{"formula": "monoclinic AuInTe2 (gold indium telluride)", "sg": "P2_1, monoclinic", "case": "antimony incorporated on the tellurium sublattice (Sb_Te) (4-fold site), 1 in 16", "xc": "vdW-DF3-opt2", "remark": "doubtful: it includes the strain energy of another functional's geometry", "substitution energy [eV]": 0.6}